amorphous InGaZnO₄ generated with a cooling rate of 3 K/ps, O atom (bonded to 1 In, 1 Ga and 1 Zn at 1.81 to 2.09 Å), defect-free quenched configuration #5; r2SCAN with semicore states (remark: such values missed their lab check; a learned potential made the glass); quadrupole coupling C_Q of ¹⁷O 5.04 MHz
amorphous indium-zinc oxide (1:5 In:Zn), O atom (bonded to 2 In and 2 Zn; 2.72 Å from the defect) at an O vacancy holding one H (charge +1; as H on metal; the missing O was bonded to 3 In; nearest metals In at 2.1 Å, In at 2.2 Å, In at 2.9 Å, In at 3.5 Å and Zn at 3.6 Å); LAK on r2SCAN geometries (remark: such values missed their lab check; a learned potential made the glass); quadrupole coupling C_Q of ¹⁷O -3.46 MHz